First-principles data

With PBEsol, we obtain for the (010) surface of orthorhombic Sn4RhLa2 (Amm2, no. 38) (11.5 Å thick layer) a surface energy σ of 1.2 J/m².
With MACE-MPA-0 (machine-learned potential), we obtain for La6Li6BiSb7 (R3) a bulk modulus B_0 of 38 GPa.
Calculations on tetragonal SnMg7 (I4/mmm, no. 139) with r²SCAN yield a heat of formation of -0.1 eV/atom.
With vdW-DF3-opt2, we obtain for the (010) surface of monoclinic HgCd4Te5 (Cm, no. 8) (9.2 Å thick layer) (remark: doubtful: it includes the strain energy of another functional's geometry) a surface energy σ of 0.3 J/m².